Calculated properties

Task: estimate the DFT-HSE06 result for a (110) film of Ta5W4Ru (about 9 Å thick).
Answer: average DOS within approximately ±0.2 eV of the Fermi level 0.619 states/eV per atom

Task: estimate the DFT-HSE06 result for Au5Zn4Ge(110) in #123 (d_slab = 4.5 Å) (remark: doubtful).
Answer: average DOS within approximately ±0.2 eV of the Fermi level 0.251 states/eV per atom

Task: estimate the DFT-r2SCAN result for Ba2RhNi(11-20) in #160 (d_slab = 8.5 Å).
Answer: average DOS within approximately ±0.2 eV of the Fermi level 0.778 states/eV per atom, spin polarization near E_F -13.71 % and maximum site-projected spin moment 0.719 μ_B

Task: estimate the DFT (LDA) result for Ti3Cu2(110) in #139 (d_slab = 4.3 Å).
Answer: average DOS within approximately ±0.2 eV of the Fermi level 1.043 states/eV per atom

Q: What does DFT-HSE06 give for the (11-20) surface of CuFeSb in R3m (6.1 Å film) (remark: doubtful: the cells may differ in a second way, such as a distortion that only some of them made, so their differences needn't come from the stated change)?
A: The average DOS within approximately ±0.2 eV of the Fermi level is 0.227 states/eV per atom, the spin polarization near E_F is 44.93 % and the maximum site-projected spin moment is 3.144 μ_B.

Task: estimate the BLYP result for a (100)-oriented slab of Nb8V2Mo (thickness t ≈ 8 Å (ordered-cell indices)).
Answer: average DOS within approximately ±0.2 eV of the Fermi level 1.371 states/eV per atom

Q: What does DFT (LDA) give for MgScPt(001) in #62 (d_slab = 16.5 Å)?
A: The average DOS within approximately ±0.2 eV of the Fermi level is 0.679 states/eV per atom.

Q: What does r²SCAN+D3(BJ) give for Sc2ZrO in #194?
A: The average DOS within approximately ±0.2 eV of the Fermi level is 0.762 states/eV per atom.

Task: estimate the vdW-DF-cx result for CaPtAl4(110) in #63 (d_slab = 4.0 Å) (remark: doubtful).
Answer: average DOS within approximately ±0.2 eV of the Fermi level 0.563 states/eV per atom

Q: What does DFT-PBEsol give for Nb2C(11-20) in #164 (d_slab = 4.7 Å)?
A: The average DOS within approximately ±0.2 eV of the Fermi level is 0.846 states/eV per atom.

Task: estimate the DFT-PBEsol result for Pt2NiGe4(11-20) in #166 (d_slab = 9.8 Å).
Answer: average DOS within approximately ±0.2 eV of the Fermi level 0.465 states/eV per atom

Task: estimate the DFT-HSE06 result for a (001)-oriented slab of Fe3Co4 (thickness ≈ 10 Å, indexed as {100} in the underlying cubic cell, Pd substituted for the outermost Co).
Answer: average DOS within approximately ±0.2 eV of the Fermi level 0.277 states/eV per atom, spin polarization near E_F -29.27 % and maximum site-projected spin moment 3.478 μ_B

Q: What does DFT-PBEsol give for Pd2NiGe4(11-20) in #166 (d_slab = 9.6 Å)?
A: The average DOS within approximately ±0.2 eV of the Fermi level is 0.460 states/eV per atom.

Q: What does DFT-r2SCAN give for HfTi2Si2(100) in #127 (d_slab = 6.9 Å)?
A: The average DOS within approximately ±0.2 eV of the Fermi level is 1.052 states/eV per atom.

Q: What does DFT-r2SCAN give for a (110)-oriented slab of Y3Pt2Ni (thickness ≈ 12 Å, indexed as {110} in the underlying cubic cell, Ir substituted for the outermost Pt)?
A: The average DOS within approximately ±0.2 eV of the Fermi level is 0.649 states/eV per atom.

Task: estimate the HSE12s result for MgNi2In4(10-11) in #166 (d_slab = 11.1 Å).
Answer: average DOS within approximately ±0.2 eV of the Fermi level 0.437 states/eV per atom